Simulation summary

Formula & Case & Theory & Result \\
\hline
monoclinic HfO2 (P21/c) alloyed with Ce at 6.25% of the metal sites & epitaxial constraint: polar phase (111), biaxial strain +2%, orientation of lowest energy for this phase, 1 SQS, Hf30Ce2O64 & r2SCAN+rVV10 & Bader charge of Ce (average) 2.41 e; Bader charge of Hf (average) 2.72 e; Bader charge of O (average) -1.35 e \\
polar o-ZrO2 with 6.25% of the cations replaced by Ce & epitaxial constraint: polar phase (111), biaxial strain +3%, orientation of lowest energy for this phase, 1 SQS, Zr30Ce2O64 & r2SCAN+rVV10 & Bader charge of Ce (average) 2.42 e; Bader charge of Zr (average) 2.69 e; Bader charge of O (average) -1.34 e \\